Simulation summary

[DFT (r2SCAN)] zinc-blende CuCl [F-43m]: energy of formation = -0.6 eV/atom; vs lab value: formation enthalpy -137 kJ/mol (298 K)
[DFT (r2SCAN)] O3W2 [R-3c]: energy of formation = -1.7 eV/atom